Simulation summary

When the etch step (*Si)SiF3 → *SiF + SiF2(g) (SiF2 leaving; once the site has reacted with 2 HF) on (2×1) Si(100) with H on every dimer atom, one each (1.18 nm² cell) is calculated with r²SCAN+rVV10, the zero-point correction to the activation barrier is -0.06 eV and the zero-point correction to the reaction energy to the separated products is -0.09 eV.
When the etch step (*O)2SiF2 + HF(g) + H2O(g) → (*O)SiF3 + *OH + H2O(g) (HF breaking the Si-O back bond, with H2O as the proton's relay; once the site has reacted with 1 HF) on amorphous SiO2 with 4.1 OH per nm² (at a site where one Si atom starts bonded to F at 1.57, F at 1.58, O at 1.59, O at 1.61 Å, 1.45 nm² cell) is calculated with r²SCAN+rVV10 (remark: one patch of a glass that a learned potential made; one site of one small amorphous model; the surface is metastable, as it has a lower form), the zero-point vibrational energy correction to the barrier from the adsorbed state is 0.01 eV, the ΔZPE‡ (separated reactants → TS) is 0.16 eV, the zero-point vibrational energy correction to the coadsorption energy of both reactants before reaction is 0.16 eV and the ΔZPE of reaction (separated reactants → separated products) is 0.09 eV.
When the etch step (*Ge)2(*SiH)Ge(OH) + H2O(g) → (*Ge)(*SiH)Ge(OH)2 + *GeH (H2O breaking the Ge-Ge back bond) on Si0.5Ge0.5(100)-(2×1), with one H on each dimer atom (1.22 nm² cell) is calculated with r²SCAN+rVV10 (remark: one random arrangement of the alloy), the ZPE(TS) − ZPE(adsorbed reactant) is -0.11 eV, the zero-point correction to the barrier measured from the separated reactants is -0.04 eV, the ΔZPE for reactant adsorption is 0.07 eV and the change in zero-point energy from the separated reactants to the product is 0.00 eV.
We ran r²SCAN+rVV10 on the etch step *Al + *OH + HCl(g) + H2O(g) → *Al-Cl + H2O(g) + H2O(g) (HCl turning OH into H2O, with H2O as the proton's relay) on amorphous Al2O3 with an OH coverage of 7.2 nm⁻² (1.11 nm² cell) (remark: one patch of a glass that a learned potential made; other bonds change too; the saddle covers only a later part of the step; the saddle may be that of another motion; the surface is metastable, as it has a lower form) and found that its zero-point correction to the activation barrier (from an intermediate) is 0.02 eV and its ΔZPE‡ (separated reactants → TS) is 0.15 eV.
We ran r²SCAN+rVV10 on the reaction NH2(g) + H* → NH3(g) (abstraction by a radical) at a surface C atom at a step's edge on H-covered 4H-SiC(0001) with bilayer steps (2.62 nm² cell) and found that its zero-point correction to Ea from the adsorbed state is -0.06 eV, its difference in zero-point energy between the transition state and the separated reactants is -0.02 eV, its zero-point correction to E_ads before reaction is 0.04 eV and its ΔZPE of reaction (separated reactants → separated products) is 0.11 eV.
We ran r²SCAN+rVV10 on the reaction SiH2Cl* → SiHCl* + H* (decomposition of an adsorbed fragment; the group's H moves to a surface Si atom that is three or more bonds from its site, and its Si atom bonds to a surface Si atom that is two bonds from its site) at the two atoms of one dimer (Si-SiH2Cl and Si-Cl) on otherwise clean Si(001)-2×1, with one P atom in the nearest like top site that isn't bonded to the site (2.36 nm² cell) (remark: a bare dimer is flat rather than buckled in some state; its electronic state is in doubt) and found that its zero-point correction to the activation barrier is -0.09 eV.
When the reaction MoO2Cl2 → MoOCl2* + O* (dissociative adsorption) on clean Ru(0001) (1.01 nm² cell) is calculated with r²SCAN+rVV10 (remark: the saddle covers only a later part of the step; the saddle may be that of another motion), the zero-point correction to Ea from the adsorbed state is -0.01 eV and the difference in zero-point energy between the transition state and the separated reactants is -0.01 eV.
We ran r²SCAN+rVV10 on the etch step *TiF2 + HF(g) → *TiF2-F + H (on 1 O) (HF splitting its H-F bond; once the site has reacted with 2 HF) on (001)-oriented tetragonal SrTiO3 with a clean TiO2-terminated surface (1.21 nm² cell) (remark: the reference surface relaxed to a lower form) and found that its zero-point correction to the activation barrier (from an intermediate) is -0.02 eV, its ΔZPE‡ (separated reactants → TS) is 0.05 eV and its ΔZPE of adsorption before reaction is 0.08 eV.